- LuScTa$_{2}$O$_{8}$ (P2, #3): GGA-PBEsol theoretical widest gap near the Fermi level 4.062 eV, theoretical gap between filled and empty levels 4.062 eV
- HfSSe, ultrathin sheet: GGA-PBEsol theoretical widest gap near the Fermi level 0.480 eV, theoretical gap between filled and empty levels 0.480 eV
- MgHgSi2As4 (I-4), Ga substituting for Si (site 2 of 2), 1 in 16: HSE theoretical widest gap near the Fermi level 1.442 eV, theoretical gap between filled and empty levels 0.000 eV
- Y3ScIn4N8 (Cm), neutral O interstitial, 32-atom cell: r²SCAN theoretical widest gap near the Fermi level 1.612 eV, theoretical gap between filled and empty levels 1.612 eV